Computed values

[r2SCAN] Ca3Au2Ga4 (20-1) in C2/m, top layer half a layer of Ca, then Au: work function Φ = 3.24 eV
[r2SCAN] Ti4TaC5 (110) in I4/m, top layer TiC, then TiC and TaC: work function Φ = 3.68 eV
[r2SCAN] ScNiRu (001) in Imma, top layer Sc, then 2 Ru: work function Φ = 3.54 eV
[r2SCAN] SrZn11 (101) in I4_1/amd, top layer half a layer of Zn, then 2 Zn: work function Φ = 3.66 eV